Simulation summary

Calculations on a-(Ta₂O₅)₀.₅₇₄(HfO₂)₀.₃₆₁(Nb₂O₅)₀.₀₆₆ with r²SCAN+rVV10 (remark: a learned potential made the glass; this method failed its lab check; its conductivities tend to be low) yield a Allen-Feldman thermal conductivity (100 K) of 0.360 W/(m K), a Allen-Feldman thermal conductivity (150 K) of 0.480 W/(m K), a Allen-Feldman thermal conductivity (200 K) of 0.566 W/(m K), a Allen-Feldman thermal conductivity (250 K) of 0.630 W/(m K), a Allen-Feldman thermal conductivity (400 K) of 0.742 W/(m K) and a Allen-Feldman thermal conductivity (500 K) of 0.780 W/(m K).